Calculated properties

Calculations on EuCuGa3 (100) (space group I4mm) (8.4 Å slab) with r²SCAN (remark: not the ground state) yield a net magnetization of 1.44 μ_B/atom.

Calculations on a Ta atom occupying a Sn lattice site (next to 2 S and 4 Se) in Sn3GeS3Se5 (space group Pm) (sublattice concentration 1/6) with PBEsol (remark: doubtful) yield a net magnetic moment of the simulation cell (spin only) of 0.419 μB and a largest single-site spin moment (m_max) of 0.197 μB.

With PBEsol, we obtain for Pd substituting for Cu (site 2 of 5) in SrZrCu10 (space group Pmmm) (1 in 20) a substitution energy E_sub of -0.90 eV.

With r2SCAN+D3(BJ), we obtain for W3MoS6Se2 (space group Imm2) a unit-cell parameter a of 3.200 Å, a unit-cell parameter b of 25.24 Å and a length of lattice vector c of 5.536 Å.

Calculations on a Si atom occupying an Al lattice site (next to 4 As) in Ga2Al4N3As3 (space group P3m1) (sublattice concentration 1/12) with r2SCAN+SOC yield a DOS near EF (about ±0.4 eV) of 0.114 states/eV per atom.

With rev-vdW-DF2, we obtain for a neutral C interstitial in Y4GeBiSe2 (space group P2/m) (32-atom simulation cell) a DOS near EF (about ±0.4 eV) of 0.303 states/eV per atom.

Calculations on CaMgGe (100) (space group Pnma) (11.1 Å slab) with HSE06 yield an ionization potential (IP) of 2.19 eV.

With r²SCAN, we obtain for a neutral O interstitial in Pb3CdSn2Te6 (space group Pm) (24-atom simulation cell) a DOS near EF (about ±0.4 eV) of 0.337 states/eV per atom.